gaseous GeMeBr2, name: dibromo(methyl)germanium; binary-encounter-Bethe (BEB) theory on Hartree-Fock orbitals with an ωB97M-V threshold (remark: not checked against measurements); peak electron-impact TICS: 14.0 Å²; electron energy at the ionization cross section maximum: 62 eV
a-Ga2O3, O atom (bonded to 2 Ga; to 3 Ga without the defect; 3.74 Å from the defect) at interstitial H (charge -1; as a hydroxyl; nearest metals Ga at 2.4 Å, Ga at 2.4 Å, Ga at 2.8 Å, Ga at 3.0 Å and Ga at 3.3 Å); HSE06 on r2SCAN geometries (remark: such values missed their lab check; a learned potential made the glass; metals trap two of the electrons, and in HSE06 such forms are almost never as stable as charge +1; includes a lasting rearrangement of the glass); ¹⁷O quadrupolar coupling constant C_Q: 5.26 MHz
HfZrO4 (Pc), Mg on Hf's site, net spin 1 μB at charge +1 and 0 μB at charge 0, in a metastable form at charge 0; HSE06 hybrid DFT (remark: the same atoms are lower as another defect); mass-weighted structural difference ΔQ = (Σ m_i ΔR_i²)^½ between charge states +1 and 0: 2.79 amu^½ Å; maximum ionic displacement between the +1 and 0 charge states: 0.19 angstrom
the aqueous reaction HF + Ti(OH)3(OTi(OH)3) → TiF(OH)3 + Ti(OH)4, undissociated molecules at 1 mol/L in pure water, no explicit solvent; LC-ωPBE-D3(BJ)/SMD//B3LYP-D4 (remark: checked against only a few measurements; the continuum hydrates HF too weakly); reaction free energy at 25 °C: -39.4 kJ mol⁻¹